Compound, Symmetry, Case, Theory, Remark, Result, experimental value
Y2Ge3N4, P-421m, -, r²SCAN, -, D_calc 5.48 g cm⁻³; atomization energy per atom 5.11 eV/atom, -
PtAu2O5, P-1, -, r²SCAN, -, formation energy per atom -0.23 eV/atom, -
Ta2MgO5, "C2, #5", -, r²SCAN, -, formation energy per atom -2.96 eV/atom, -
Pd5CoSe4, "I222, #23", "double counting: fixed, bands: pbesol, kelvin: 600", PBEsol+DMFT at 600 K with a fixed double counting, -, magnetic-ion contribution to the states at the poorer edge of the DMFT gap (0 if there is no gap or a wide band sets it) 0.00 %, -
IrCu3O5, "P2/m, #10", -, r²SCAN, -, atomic volume 11.0 Å³ per atom, -
Sr2Mn2P2NH, Cmcm, -, HSE, -, computed E_g^dir 1.77 eV, -
TeO2, "P42/mnm, #136", -, HSE, -, computed E_gap 0.42 eV, TeO2 (P41212): optical gap = 3.5 eV
TiAlScSrO6, "R3, #146", -, r²SCAN, -, D_calc 4.65 g cm⁻³; decomposition energy ΔE_d (compound minus competing phases) 98 meV atom⁻¹; atomization energy per atom 6.53 eV/atom, -
Al4HfGeSb, "P4/nmm, #129", -, r²SCAN, -, magnetization M 0.00 μB/atom, -
MnLaBaF7, "P21/c, #14", -, HSE, -, computed E_g^dir 6.20 eV; D_calc 5.18 g cm⁻³, -
Dy2Eu3Si3, "P4/mbm, #127", -, r²SCAN, 4f moments left out; the magnetic order is undecided, largest atom-resolved magnetic moment 6.86 Bohr magnetons; μ_0M 0.83 T; absolute value of the spin polarization at E_F 36 %; ferromagnetic stabilization energy relative to the lowest competing magnetic order -9 meV per magnetic atom, -
AlPt3O2(0001) surface, "P-3m1, #164", -, r²SCAN, -, surface formation energy 1.45 J/m2, -
Mn3Si8B48, "Pm, #6", -, r²SCAN, -, formation energy per atom -0.06 eV/atom, -
Nb3W3Mn7, R3m, -, r²SCAN, -, formation energy per atom 0.02 eV/atom, -
Ti2Mn4NiAl3, R-3m, -, GGA-PBEsol, the magnetic order is undecided, magnetization M 0.49 μB/atom, -
AlCo2LaO5, "Cc, #9", -, r2SCAN+U, -, magnetization M 0.00 μB/atom, -